crystal	space group	case	theory	remark	result
2D heterojunction of monolayer ZrS$_2$ and polar α-In$_2$Se$_3$-structured monolayer Al$_2$Se$_3$	-	cells: 1×1 on 1×1, strained to fit: polar layer, polar-layer dipole: away from ZrS$_2$, contact side: sixfold (CN = 6)	HSE06 on r2SCAN+rVV10 geometries	not checked against measurements	theoretical band gap E$_g$ 1.86 eV
reaction Ru(cod)(CO)3* → Ru(cyclo[CCH2CH2CHCHCH2CH2CH])(CO)3* + H* on Ru(0001) precovered with 7.5 O per nm²	-	1.59 nm² cell, cod: 1,5-cyclooctadiene	rev-vdW-DF2	-	C-H bond length in the transition state (breaking bond) 1.61 Å; magnitude of the TS imaginary frequency with the slab atoms held fixed 512 cm^-1; q$_{ads}$(TS), net Bader charge -0.84 e; zero-point energy correction to the forward activation energy -0.18 eV
CH3 adsorbed on Al-terminated RuAl(100) precovered with 2.5 (EtCp) per nm²	-	1.61 nm² cell	RPBE//rev-vdW-DF2	the same calculation in rev-vdW-DF2 missed its lab check on clean surfaces; the layer rearranges into a higher form than its reference, and a lower one may exist; the search may have missed a lower arrangement of the layer	chemisorption or physisorption energy (negative if bound) -1.00 eV
zinc-blende ZnS	F-43m	interstitial Cr	DFT-HSE06	a lower state may be missing; a further charge may be stable; this method missed its lab check	maximum stable charge state 2 e; minimum stable charge state 0.00 e
GaAs	-	Ga vacancy adjacent to antisite As on the Ga sublattice, total magnetization (μB): 2 for q = +1, 1 for q = 0	DFT-r2SCAN	the same atoms are lower as another defect; the spin is unsure; depends on the cell's size; from an extrapolated curve; such barriers missed their lab check, and real ones can be far lower	E$_b$,n (classical, CC diagram, q = +1 before capture) 2.16 eV
amorphous HfO$_2$ with 6.7 OH per nm², then with OH replaced by F at 0.8 per nm²	-	recoil ejection of HfF from the surface, single-trajectory MD, 15.4 eV recoil of the whole HfF group along the outward surface normal, 6 Hf-O bonds to the surface, Hf 1.67 Å below the highest atom, 1.19 nm² cell, 0 K, departing fragment including ligands taken along by the kicked atoms and excluding any that broke off	r2SCAN molecular dynamics	may be off, as the trajectory didn't conserve energy well; a learned potential made the glass	surface-ward force on the departing fragment at 13.3 fs 5.71 eV/Å; surface-ward force on the departing fragment at 28.3 fs 5.44 eV/Å; surface-ward force on the departing fragment at 44.8 fs 4.57 eV/Å; surface-ward force on the departing fragment at 64.3 fs -1.31 eV/Å; surface-ward force on the departing fragment at 82.3 fs 6.30 eV/Å; surface-ward force on the departing fragment at 107.8 fs 3.16 eV/Å
amorphous Ga-Zn oxide (Ga:Zn = 1:1)	-	Zn atom (bonded to 4 O; 2.51 Å from the defect) at interstitial H (charge -1; as a hydroxyl; nearest metals Zn at 2.4 Å, Zn at 2.5 Å, Ga at 2.6 Å, Zn at 2.7 Å and Ga at 2.9 Å)	DFT-r2SCAN	such values missed their lab check; a learned potential made the glass; metals trap two of the electrons	⁶⁷Zn quadrupolar coupling constant C_Q 24.3 MHz; quadrupolar asymmetry parameter η$_Q$ 0.29
SiO$_2$/GaN structure with polar interfaces	-	N atom (bonded to 4 Ga at 1.96 to 2.00 Å; 2.9 Å from the defect's centre; 1.6 Å into the GaN from the interface at the Ga face (0001) of GaN) at an N vacancy (charge -1; 3.9 Å into the GaN from the interface at the Ga face (0001) of GaN) in a stack	DFT-HSE06	one small model of the interface	nitrogen partial atomic charge (IAO scheme, ground state) -0.86 e
wurtzite-type Ga$_{0.67}$Sc$_{0.33}$N(0001) capacitor with N-terminated HfN(111) electrodes at zero bias	-	film thickness 8 cation layers, ordered zigzag chains of the minor cation, B1-HfN constrained to the film's in-plane lattice, abrupt junctions, one domain, polarization towards the junction considered	r2SCAN+rVV10	not checked against measurements; an electrode reconstructed	areal density of Ga(film)–N(electrode) contacts 7.0 per nm²; shortest contact distance between film Ga and electrode N atoms 1.98 Å; interatomic distance averaged over Ga(film)···N(electrode) contacts 1.98 Å; areal density of Sc(film)–N(electrode) contacts 3.5 per nm²; shortest contact distance between film Sc and electrode N atoms 2.12 Å; interatomic distance averaged over Sc(film)···N(electrode) contacts 2.12 Å
Ga on Ti's site in amorphous TiSi	-	mean over sites	DFT-r2SCAN	a learned potential made the glass	net Bader charge of Ga -0.17 e; Ga Bader volume 16.3 Å3; Ga magnetic moment 0 μB; nearest-neighbor distance of Ga 2.54 Å
SiMe3(NMe2) adsorbed on hydroxylated tetragonal SrTiO3(001), SrO-ended, with 3.3 OH that bridge two Sr and 3.3 lattice OH per nm²	-	molecular adsorption, coverage 0.83 nm⁻²	r2SCAN+rVV10	the real surface's reconstruction is left out; the surface is metastable, as it has a lower form; a bond of the surface opens	sum of the net atomic Bader charges over the adsorbate -0.04 e; adsorption-induced vacuum level shift -0.12 eV
a Ge dangling bond (backed by three Ge) with added F near the interface of nitrided GeO2 on Ge(001)	-	0.9 Å into the Ge from interface 2	DFT-HSE06	one site in one model; one charge is only metastable; a lower structure may be missing; the defect moves or rebonds away from this site; this method missed its lab check	defect level (0/-1) above E$_V$ of germanium 2.84 eV
Zn on Cu sites at the (211) twin boundary in θ-CuAl$_2$	-	most stable site, solute coverage of 1 atom per 0.74 nm²	DFT-r2SCAN	-	distance between the zinc solute and its closest copper neighbor 2.37 Å; distance between the zinc solute and its closest aluminum neighbor 2.60 Å; Q$_{Bader}$(Zn solute) -0.76 e; Voronoi volume V$_V$ of solute Zn 13.3 Å3
hydroxylated wurtzite ZnO(0001) (5.6 bridging OH/nm²)	-	Zn atom (in HOZn; bonded to O, and to 2 O of the surface) of the adsorbed product of the step O-ZnEt* + OH → O-Zn(OH)* + Et (earlier: ZnEt2 binds at O-H and loses Et as C2H6), adsorbed at an areal density of 0.92/nm²	r2SCAN ΔSCF on r2SCAN+rVV10 geometries	its lab check passed, but had no case like this; the slab has an unscreened polarization field; the slab's own field lowers the top's lines by roughly 0.2 eV against the substrate's; its calibration, in a metal, may not carry over; the product may have lower forms	binding energy E$_b$ of the zinc 2p3/2 level with respect to the vacuum level of the surface without adsorbates (calibrated to one measured line) 1025.02 eV
cubic RhAl	Pm-3m	Ir-for-Rh substitution	optB86b-vdW on r2SCAN geometries	not checked against measurements	solution energy of Ir relative to bulk Ir and bulk Rh 0.27 eV
the reaction Al(C2H5)3Cl* → Al(C2H5)2Cl* + C2H5* on Al-terminated D023-ZrAl3(110)	-	-	r2SCAN+rVV10//rev-vdW-DF2	the same calculation in rev-vdW-DF2 missed its lab check	intrinsic activation energy of the surface step, from the adsorbed reactant 0.58 eV
the reaction CHOH* → HCO* + H* on Al-terminated NiAl(100)	-	-	r2SCAN+rVV10//rev-vdW-DF2	the same calculation in rev-vdW-DF2 missed its lab check	intrinsic activation energy of the surface step, from the adsorbed reactant 0.60 eV
amorphous Si3N4 with 4.3 F and 4.3 NH per nm²	-	etch step (*N)2(*NH)SiF + F2(g) → (*N)2SiF2···*NHF (F2 adding across the Si-N back bond (to *NH)), at the Si that starts bonded to F at 1.59, N at 1.69, N at 1.80 and N at 1.84 Å, 1.16 nm² cell	HSE06-D3(BJ)//r2SCAN+rVV10	not checked against measurements; one patch of a glass that a learned potential made; one site of one small amorphous model; the surface is metastable, as it has a lower form	reaction energy from separated reactants to product at the most favorable site found -2.03 eV
S vacancy near the interface of amorphous Al$_2$O$_3$ on monolayer MoS$_2$	-	depth 1.5 Å in the MoS$_2$ monolayer from interface 1, 3 Mo neighbours	TASK	one site in one model; a broken-symmetry spin state; the same calculation in HSE06 missed its lab check	E$_t$ − E$_V$ (0/-1, ML MoS$_2$) 1.44 eV
amorphous SiOₓ with x = 1.75 (modelled as Si40O70)	-	reaction Si-O + HBr → Si-Br + H-O of one molecule with one Si-O bond, at one 1.63 Å bond picked as typical, with the attacked Si bonded to 4 O, and the leaving O to 2 Si at an angle of 137° to the bond	rev-vdW-DF2 on r2SCAN+rVV10 geometries	barely checked against measurements; the glass is a bond-switching model; probably about 0.2 eV too low, to judge by coupled cluster on molecules	transition-state energy relative to the gas-phase molecule and pristine glass 1.46 eV; reaction barrier measured from the molecule's most stable state beside the bond 1.52 eV
initial complex of In(CH$_3$)$_3$ with SiCl(CH$_3$)$_3$ on the gas-phase ligand-exchange pathway to In(CH$_3$)$_2$Cl + Si(CH$_3$)$_4$	-	calculated as a singlet	ωB97X-D3(BJ)	-	d(Si–C) for the bond formed by the reaction 4.08 Å; MBO(Si–C) for the bond formed during the reaction 0.00
4H-SiC	-	C vacancy adjacent to a N-for-C substitution, first defect on the hexagonal (h) and second on the cubic (k) C site, net magnetic moment 1 μB when the charge is +2 and 0 μB when it is +1	DD-r2SCAN	a lower electronic state was found; the pair isn't bound at some charges; such values missed their lab check	vertical emission energy for radiative capture of an electron by the defect in charge state +2 1.20 eV; E$_{opt}$ (vertical), electron photoionization to the conduction band from charge +1 2.75 eV; photon energy of vertical emission on hole capture at charge +1, if radiative 0.75 eV; vertical optical ionization energy, hole to the valence band, initial charge state +2 2.30 eV
Zn substituting for Hf near the a-HfO$_2$/a-In$_3$GaZn$_2$O$_8$ interface	-	interface 1, 2.0 Å into amorphous HfO$_2$, O coordination 8, Fermi energy at the top of the a-In$_3$GaZn$_2$O$_8$ valence band, referenced to hcp Zn and hcp Hf	HISS	one site in one model; includes a wider rearrangement of the stack; a hybrid's energy for a metal is a doubtful reference; not checked against measurements	E$_f$ (q = 0) 9.23 eV
Si	-	substitutional Pt adjacent to substitutional Al, total magnetization (μB): 0 for q = +1, 1 for q = 0	DFT-r2SCAN	such values missed their lab check	E$_{rel}$ (q = +1, from the q = 0 geometry) 0.10 eV; S (q = +1, from the q = 0 geometry) 7.4; accepting-mode phonon energy ħΩ for charge state +1, along the +1/0 configuration coordinate 14 meV; E$_{rel}$ (q = 0, from the q = +1 geometry) 0.08 eV; S (q = 0, from the q = +1 geometry) 6.0; accepting-mode phonon energy ħΩ for charge state 0, along the +1/0 configuration coordinate 14 meV